{"formula": "Pt3Cu", "sg": "C2/m, no. 12", "case": "neutral N at an interstitial site, calculated in a cell of 36 atoms", "xc": "DFT (PBEsol)", "D(E) averaged from about 0.4 eV below to about 0.4 eV above E_F [states/eV per atom]": 0.944}
{"formula": "Au2SnBi", "case": "slab model of the (001) surface, thickness ≈ 8 Å, indexed as {10-10} in the underlying hexagonal cell, In substituted for the outermost Bi", "xc": "HSE06 hybrid DFT", "calculated bandgap [eV]": 0.00}
{"formula": "SrAs2O6", "sg": "P63/mcm, no. 193", "case": "(10-11) slab, slab thickness = 3.9 Å", "xc": "HSE06 hybrid DFT", "mean nearest-neighbour (NN) spacing [Å]": 1.778, "distance between the top and bottom atomic planes of the slab [Å]": 4.105, "minimum interatomic distance [Å]": 1.625}
{"formula": "MnCu2Zn6", "sg": "C2/m, no. 12", "xc": "r2SCAN meta-GGA", "remark": "not the ground state", "net magnetization [μB per atom]": 0.42}